{"compound": "O vacancy near the interface of nitrided SiO2 on Si(001)", "system": "5.0 Å into the amorphous SiO2 from interface 1, total charge 0, reaction: Si-Si + H2 → Si-H + H-Si", "method": "HSE06 + transition-state theory with a kT/h prefactor", "remark": "one path at one site in one model; not checked against measurements", "log10(k_forward [s⁻¹]), ZPE included, at 125 °C": -18.6, "log10(k_forward [s⁻¹]), ZPE included, at 400 °C": -5.5, "zero-point-corrected log10 of the reverse reaction rate in s⁻¹ at 125 °C": -14.2, "zero-point-corrected log10 of the reverse reaction rate in s⁻¹ at 400 °C": -2.9}
{"compound": "Si dangling bond backed by two C and one N near the nitrided SiO₂/4H-SiC(11-20) interface", "system": "0.6 Å into the 4H-SiC from interface 2, total charge +1, reaction: Si-H + H on an anion → bare Si + H2", "method": "HISS + transition-state theory with a kT/h prefactor", "remark": "one path at one site in one model; the reactants have a lower arrangement; the same calculation in HSE06 missed its lab check", "log10(k_forward [s⁻¹]), ZPE included, at 125 °C": 5.0, "log10(k_forward [s⁻¹]), ZPE included, at 400 °C": 8.5}
{"compound": "O vacancy near the amorphous SiO₂/amorphous InGaZnO₄ interface (model 2)", "system": "0.5 Å into the amorphous InGaZnO4 from interface 1, total charge +2, reaction: H in the O vacancy + H on a nearby anion → the vacancy + H2", "method": "HSE06 + transition-state theory with a kT/h prefactor", "remark": "one path at one site in one model; an end point may not be fully relaxed; the reactants have a lower arrangement; not checked against measurements", "log10(k_forward [s⁻¹]), ZPE included, at 125 °C": 1.0, "log10(k_forward [s⁻¹]), ZPE included, at 400 °C": 6.1}